Computed values

According to RPBE//rev-vdW-DF2, the step NH₃* + F* → NH₂* + HF* on Mo(110) with a preadsorbed F coverage of 10.7 nm⁻² (A = 1.12 nm²) (remark: the layer has a lower arrangement that the search missed; the layer rearranges into a higher form than its reference, and a lower one may exist) has a ΔΔE_TS (covered − clean, each vs. gas phase) of 0.41 eV.
At the RPBE//rev-vdW-DF2 level, *NH₃ → *NH₂ + *H on C₂H₅*-precovered Ru(101̄5), 5.9 C₂H₅* nm⁻² (A = 1.35 nm²) (remark: the layer has a lower arrangement that the search missed; the layer rearranges into a higher form than its reference, and a lower one may exist; the search may have missed a lower arrangement of the layer) shows a ΔΔE_TS (covered − clean, each vs. gas phase) of 1.10 eV.